Calculated properties

Calculations on A15 W(111) deposited on Y2C(0001) with r2SCAN+rVV10 yield a W_sep of 3.32 J m-2, a shortest interatomic distance across the interface of 3.14 Å and a Φ(W) − Φ(Y2C) of 0.47 eV.

With r2SCAN+rVV10, we obtain for Nb2C(100) deposited on hexagonal Co(10-11) a W_sep of 3.94 J m-2, a shortest interatomic distance across the interface of 2.00 Å and a Φ(Nb2C) − Φ(Co) of -1.34 eV.